formula  space group  case  method  remark  result
orthorhombic PdSe₂  -  rhenium incorporated on the palladium sublattice, 1 of 8 replaced  r²SCAN  -  computed electronic gap between occupied and empty levels 0.000 eV
Si2GeSn  P2/m  Sb substituting for Si (next to 1 Ge and 3 Si), 1 in 16  HSE06  -  computed electronic gap between occupied and empty levels 0.000 eV
In₇P₆As  P1  silicon incorporated on the phosphorus sublattice (site 1 of 3), 1 of 18 replaced  HSE06  doubtful: the run may have ended in a false, metastable or unconverged electronic or spin state  computed electronic gap between occupied and empty levels 0.000 eV
Pb₆S₂SeTe₃  C2  neutral vacancy on the sulfur sublattice (site 2 of 2), 36-atom supercell  r²SCAN  -  computed electronic gap between occupied and empty levels 0.140 eV
Cd3B2O6  P-1  neutral B vacancy (site 1 of 2), 44-atom cell  optPBE-vdW  -  computed electronic gap between occupied and empty levels 0.373 eV
HfSn2SiO8  I-4m2  neutral Sn vacancy (8-fold site), 48-atom cell  HSE06  -  computed electronic gap between occupied and empty levels 2.160 eV; net spin magnetisation per cell 4 μB; maximum local spin moment 0.422 μB
2H-WS₂  -  erbium incorporated on the tungsten sublattice, 1 of 8 replaced  DSH  -  computed electronic gap between occupied and empty levels 0.000 eV
MgS  P4₂/mnm  phosphorus incorporated on the sulfur sublattice, 1 of 16 replaced  DD-r²SCANH  -  computed electronic gap between occupied and empty levels 2.864 eV; net spin magnetisation per cell 1 μB; maximum local spin moment 0.340 μB
Cd3Hg4Te7  Cm  -  LDA  -  computed electronic gap between occupied and empty levels 0.000 eV
SnGe₃Te₄  R3m  aluminum incorporated on the germanium sublattice, 1 of 12 replaced  SG4  -  computed electronic gap between occupied and empty levels 0.000 eV
Te  P3₁21  copper on a lattice site, 1 of 27 replaced  vdW-DF  -  computed electronic gap between occupied and empty levels 0.000 eV
Cd₅ZnTe₆  R3  antimony incorporated on the tellurium sublattice (site 3 of 4), 1 of 12 replaced  HSE06  -  computed electronic gap between occupied and empty levels 0.000 eV
NaAlPb₂O₆  R3  neutral aluminum-on-lead antisite defect (site 2 of 2), 40-atom supercell  DD-r²SCANH  -  computed electronic gap between occupied and empty levels 1.149 eV; net spin magnetisation per cell 1 μB; maximum local spin moment 0.282 μB
InGaSeTe  P63mc  Pb substituting for In, 1 in 8  DD-PBE0  doubtful  computed electronic gap between occupied and empty levels 0.000 eV; net spin magnetisation per cell 0.500 μB; maximum local spin moment 0.084 μB
Sn₃Ge₈Si  Pmm2  indium incorporated on the germanium sublattice (site 5 of 8), 1 of 16 replaced  HSE06  -  computed electronic gap between occupied and empty levels 0.000 eV
Mg₃MnO₄  Cmmm  neutral vacancy on the manganese sublattice, 32-atom supercell  PBEsol+SOC  -  computed electronic gap between occupied and empty levels 0.000 eV
In₄AsSb₃  Pm  -  SOGGA  -  computed electronic gap between occupied and empty levels 0.000 eV
C54 RuAl₂  -  vanadium incorporated on the ruthenium sublattice, 1 of 8 replaced  HSE06  -  computed electronic gap between occupied and empty levels 0.000 eV; net spin magnetisation per cell 3 μB; maximum local spin moment 2.386 μB
Mg2Pb5S4Se3  Cm  Bi substituting for Se (site 2 of 3), 1 in 9  PBEsol  -  computed electronic gap between occupied and empty levels 0.000 eV
Sc2Te3  Immm  -  PBEsol  -  computed electronic gap between occupied and empty levels 0.000 eV
orthorhombic MgSiN₂  Pna2₁  iridium incorporated on the silicon sublattice, 1 of 8 replaced  PBEsol  -  computed electronic gap between occupied and empty levels 0.305 eV
HfZr₂TiS₈  P3̄m1  phosphorus incorporated on the sulfur sublattice (site 1 of 4), 1 of 24 replaced  HSE06+D3(BJ)  doubtful: the run may have ended in a false, metastable or unconverged electronic or spin state  computed electronic gap between occupied and empty levels 0.000 eV; net spin magnetisation per cell 0.000 μB; maximum local spin moment 0.000 μB
In₄NP₃  Amm2  neutral vacancy on the nitrogen sublattice, 32-atom supercell  PBEsol  -  computed electronic gap between occupied and empty levels 0.000 eV
AlBN₂  Imm2  zinc incorporated on the boron sublattice (site 1 of 3), 25% Zn-doped  LDA  -  computed electronic gap between occupied and empty levels 0.000 eV
SbTe  P-3m1  Mo substituting for Sb (site 1 of 3), 1 in 18  HSE06+D3(BJ)  -  computed electronic gap between occupied and empty levels 0.051 eV; net spin magnetisation per cell 3 μB; maximum local spin moment 2.359 μB
Ge₂Sb₄STe₇  Cm  -  HSE06  -  computed electronic gap between occupied and empty levels 0.122 eV
Ag₂ZnSnS₂Te₂  Fmm2  neutral vacancy on the sulfur sublattice, 32-atom supercell  PBEsol+D3(BJ)  -  computed electronic gap between occupied and empty levels 0.000 eV
CaBiS₂Cl  C2/m  germanium incorporated on the bismuth sublattice, 1 of 6 replaced  RS-DDH  -  computed electronic gap between occupied and empty levels 1.648 eV; net spin magnetisation per cell 1 μB; maximum local spin moment 0.279 μB
chalcopyrite AgAlS₂  -  iron incorporated on the silver sublattice, 1 of 8 replaced  HISS  -  computed electronic gap between occupied and empty levels 2.071 eV; net spin magnetisation per cell 3 μB; maximum local spin moment 2.788 μB
In₃As₂Sb  Pmm2  neutral antimony-on-indium antisite defect (site 3 of 4), 24-atom supercell  r²SCAN  -  computed electronic gap between occupied and empty levels 0.000 eV
MgHgO₂  R3̄m  copper incorporated on the magnesium sublattice, 1 of 13 replaced  optPBE-vdW  -  computed electronic gap between occupied and empty levels 0.000 eV
PbRu₂O₆  P3̄1m  -  PBEsol  -  computed electronic gap between occupied and empty levels 0.000 eV